First-principles data

Calculations on a Ti atom (bonded to 1 H at 1.76 Å and 5 N at 2.03 to 2.15 Å; bonded to the added H; in the electrode's outer plane) at interstitial H (1.6 Å into the amorphous HfO2 from the electrode's outer plane) in a stack of TiN(001)/a-HfO₂/TiN(001) stack with PBEsol ΔSCF on r²SCAN geometries (remark: atoms' shifts narrowly missed their lab check; one small model of the interface; the stack has a lower, rebuilt form; includes a wider rearrangement of the stack; atoms move off their sites) yield a ΔE_B(Ti 2p) relative to the same atom in the defect-free system of -0.29 eV, a Ti 2p binding-energy shift excluding final-state screening, vs. the same atom with no defect of -0.42 eV and a Ti 2p ΔBE, final-state part (with defect minus without, same atom) of 0.13 eV. With RPBE//rev-vdW-DF2, we obtain for atomic H on TaSi₂(101̄2), Si termination, precovered by 11.8 Si per nm² (1.53 nm² surface supercell) (remark: the same calculation in rev-vdW-DF2 missed its lab check on clean surfaces) a formation energy referenced to gas-phase H₂ of -0.51 eV and an E_ads − E_ads(clean surface), positive if weaker of -0.29 eV. With r²SCAN+rVV10, we obtain for the etch step PF3(g) → F (on 1 Si) + PF2 (on 1 N and 1 Si) (PF3 breaking its P-F bond) on bare (0001) surface of β-Si₃N₄ (1.50 nm² supercell) (remark: the adsorbed state is a chemically bound adduct; the path starts from an adduct; the surface is metastable, as it has a lower form) a ΔE_ZPE of adsorption into the pre-reaction state of 0.08 eV. With PBEsol on r²SCAN geometries, we obtain for the silicon recoil atom in SiC (P6₃mc) (polytype 4H, site: one of the inequivalent positions, coordination: 4 C, cell: 192 atoms at 0 K, recoil direction: [1 -0.61 -0.39 0.7], angle to bonded-neighbor direction: 33°, impact parameter: 0.7 Å to Si lying 3.0 Å ahead, recoil energy: 81 eV, one run) (remark: not checked against measurements) a highest potential energy of any trajectory frame, referenced to the ideal crystal of 59.68 eV. With LAK on r²SCAN geometries, we obtain for BP (F-43m) with Si on 3.12% of the B sites (1.3×10²¹ cm⁻³) (periodic array of neutral dopants, at the undoped r2SCAN lattice, no spin-orbit coupling) (remark: the same calculation in HSE06 missed its lab check) a theoretical host band gap change from the same number of free electrons alone (jellium countercharge, no dopant atoms) of -0.011 eV, an optical effective mass m*_opt of the dopant-free host with as many extra electrons and a uniform neutralizing background of 0.416 mₑ and a Drude plasma frequency of the pristine host with the same electron concentration and a uniform compensating background of 2.11 eV. Calculations on one impact of a neutral 50 eV Ar atom on initially bare TiN(100), after adding 8.4 Cl per nm² (at normal incidence, aiming point 0.1 Å from the highest-lying atom (Cl), impact line 0.10 Å from Cl 2.2 Å higher than the top and 0.10 Å from Ti at the top, slab temperature 0 K) with r²SCAN molecular dynamics (remark: not checked against measurements; an atom too slow to escape was removed all the same; one trajectory, not a mean) yield a number of bonds of the slab remaining broken among retained atoms, after relaxation of 8 and a N_new, new bonds in the slab between remaining atoms after relaxing of 8. Calculations on (110) cleavage with Al replacing Ni atoms at the fracture plane in NiAl (Pm3̄m) (Al at 2.16 per nm² = 1 per 4 primitive 2D cells, no net cell charge, cleavage between planes spaced 2.02 Å, both sides ending in Ni and Al) with r²SCAN (remark: not checked against measurements) yield a change in relaxed cleavage energy per aluminum atom (energy of segregation from the crystal to the cleaved surface, negative means embrittlement) of -1.25 eV, a relative change in relaxed cleavage energy compared with the pristine crystal of -12.2 % and a relaxed cleavage energy (sum over both faces) of 3.12 J/m². With G0W0@ωB97X-D3(BJ)//ωB97X-D3(BJ), we obtain for gaseous GeI (name: iodogermylidyne radical) (remark: not checked against measurements) a vertical ionization energy from occupied level 1 (counted from the HOMO, degenerate levels as one) of 7.3 eV, a vertical ionization energy from occupied level 2 (counted from the HOMO, degenerate levels as one) of 10.0 eV, a vertical ionization energy from occupied level 3 (counted from the HOMO, degenerate levels as one) of 10.2 eV, a vertical ionization energy from occupied level 4 (counted from the HOMO, degenerate levels as one) of 10.4 eV, a vertical ionization energy from occupied level 5 (counted from the HOMO, degenerate levels as one) of 10.5 eV and a vertical ionization energy from occupied level 6 (counted from the HOMO, degenerate levels as one) of 15.2 eV. With DD-r²SCAN, we obtain for a substitutional Pt impurity complexed with a substitutional Se impurity in diamond cubic Si (Fd3̄m) (spin magnetic moments of 1 and 2 μB in charge states +1 and 0, respectively) (remark: the spin is unsure; such values missed their lab check) an E_rel (q = +1, from the q = 0 geometry) of 0.13 eV, a S_HR in charge state +1, from the geometry of charge state 0 of 6.0, an effective phonon frequency ħΩ for charge state +1 in the +1/0 configuration coordinate diagram of 21 meV, an E_rel (q = 0, from the q = +1 geometry) of 0.12 eV, a S_HR in charge state 0, from the geometry of charge state +1 of 5.9 and an effective phonon frequency ħΩ for charge state 0 in the +1/0 configuration coordinate diagram of 20 meV. With rev-vdW-DF2, we obtain for NH₂ adsorbed on Mo(321) with an F precoverage of 10.8 nm⁻² (1.11 nm² surface supercell) a shortest adsorbate-to-substrate N–Mo bond distance of 2.10 Å and a length of the longest N-H bond within the adsorbed species of 1.03 Å. Calculations on a W substitutional on Hf complexed with a Zr vacancy in HfZrO₄ (Pc) (polar orthorhombic phase, Hf and Zr in alternate (001) planes, charge -1, spin 1/2, about C1 symmetry, nucleus: Zr with 7 O at 2.00 to 2.29 Å, 2.13 Å from the atom with the most spin) with DD-PBE0 on HSE06 geometries (remark: this charge is never the stable one; the isotropic part is numerically unsure by about 3 MHz; the isotropic part lacks core polarization) yield a ⁹¹Zr isotropic hyperfine coupling constant of 10.4 MHz. With HSE06 on r²SCAN geometries, we obtain for an O atom (bonded to 2 In and 2 Zn; 3.40 Å from the defect) at an O vacancy holding one H (charge +1; as H on metal; the missing O was bonded to 2 In and 2 Zn; nearest metals Zn at 1.9 Å, Zn at 2.0 Å, In at 2.2 Å, In at 2.4 Å and Ga at 3.3 Å) in non-crystalline In–Ga–Zn oxide with [In]:[Ga]:[Zn] = 5:1:3 (remark: such values missed their lab check; a learned potential made the glass) a C_Q(¹⁷O) of 4.42 MHz. With r²SCAN+rVV10, we obtain for SiHCl3 adsorbed on GaN(0001), with OH on three in four of the top Ga atoms and H2O on the rest (coverage 0.95 per nm², intact) (remark: not checked against measurements; the slab has an unscreened polarization field; the surface is metastable, as it has a lower form; at best metastable, as a reacted form is lower in r2SCAN+rVV10) an adsorption energy, defined as E(adsorbate/surface) − E(surface) − E(free adsorbate) of -0.40 eV. With HSE06-D3(BJ) on r²SCAN+rVV10 geometries, we obtain for a bilayer of GaSe-type GaInS2 (S-In-Ga-S from the bottom) on GaSe in AbbA BccB stacking (sites lettered from the bottom, anions in capitals, strained to a common lattice) (remark: not checked against measurements) a potential step (top vacuum minus bottom vacuum) of 363.8 mV. With rev-vdW-DF2, we obtain for the decomposition of Ta(CH₃)₃Cl₂* to Ta(CH₃)₃Cl* + Cl* over aluminum-terminated Al₃Ta(110) with preadsorbed hydrogen (17.2 atoms/nm²) (1.4 nm² surface supercell) (remark: this method missed its lab check on clean surfaces' barriers; the barrier may be too high, as the path starts above the reactants' lowest state; the surface itself rearranges; the layer rearranges into a higher form than its reference, and a lower one may exist; the search may have missed a lower arrangement of the layer; may include a further rebuilding of the surface; any barrier to entering the layer is left out) a transition-state level on the energy profile, with the gas-phase reactant as zero of 0.11 eV. With ωB97X-D3(BJ), we obtain for the formation of Ta(CH₃O)₄(HCHO) and CH₄ from Ta(CH₃O)₅ and CH₃ via gas-phase abstraction an entropy of the doublet transition state relative to the separated reactants at 298 K and 1 bar of -149.6 J/(mol K) and a zero-point vibrational energy contribution to the enthalpy of activation from separated reactants along the doublet path of -1.7 kJ/mol.